Simulation summary

As measured, Mn3Si (β) has a density of 6.6 g/cm³ (high-temperature form). r2SCAN gives cubic Mn3Si in Pm-3m, cubic a density of 6.51 g/cm³, a cohesive energy of 3.82 eV/atom and a states at Fermi level of 0.451 per eV per atom.
r2SCAN predicts that monoclinic MgMoO in P21/m, monoclinic has a net moment of 0.00 μB/atom.
r2SCAN gives ScMn2Ga2 in I4/mmm a largest atomic moment of 3.60 μB, a magnetisation of 0.00 T, a size of the spin polarisation at Fermi level of 0.00 % and a lead of parallel spins over the best other order of -124 meV per magnetic atom.
isotropic Eliashberg theory in r2SCAN gives beta-V2N in P-31m, trigonal a superconducting temperature by isotropic Eliashberg theory in r2SCAN of 1.1 K.
diffusion Monte Carlo on cohesion (with LDA's fixed nodes, against r2SCAN) predicts that triclinic Y2Zr5O13 in P1, triclinic has a correction by diffusion Monte Carlo to the cohesive energy of 0.10 eV per atom.
r2SCAN gives a (110)-oriented surface of cubic Y4MgFe in F-43m, cubic a surface energy of 1.08 J/m2.
r2SCAN gives monoclinic Sr3Sc3Sb4 in C2/m, monoclinic (remark: the magnetic order is undecided) a lead of parallel spins over the best other order of -2 meV per magnetic atom.
r2SCAN gives monoclinic KAl2TaO6 in C2/m, monoclinic an energy of formation of -3.08 eV/atom.
r2SCAN gives trigonal CuGa in P-3m1, trigonal an energy of formation of -0.06 eV/atom.
HSE06 with spin-orbit coupling predicts that rhombohedral La3SbTe3 in R3c, rhombohedral has a calculated band gap of 0.84 eV.
r2SCAN+rVV10 predicts that triclinic Sc2SbS5 in P-1, triclinic has an energy of formation of -1.37 eV/atom.
r2SCAN+U+rVV10 gives orthorhombic FeO(OH)·H2O in Cmc21, orthorhombic a largest atomic moment of 3.84 μB, a magnetisation of 0.00 T and a lead of parallel spins over the best other order of -186 meV per magnetic atom.
r2SCAN+U gives monoclinic RbCrV2O7 in P2/c, monoclinic a bulk modulus of 70 GPa.
G0W0 from HSE06 with spin-orbit coupling predicts that cubic Li2CdGe in F-43m, cubic (start: HSE06) has a margin of the class by G0W0 of 0.19 eV and an inversion energy by G0W0 (negative if inverted) of 0.19 eV.
r2SCAN gives a (100)-oriented surface of orthorhombic V6Fe12Ga5Ge in Cmmm, orthorhombic a surface energy of 2.22 J/m2.
r2SCAN gives monoclinic Fe6Pd in C2/m, monoclinic a density of 8.47 g/cm³, an energy above competing phases of 1 meV/atom, a cohesive energy of 4.62 eV/atom and a states at Fermi level of 0.42 per eV per atom.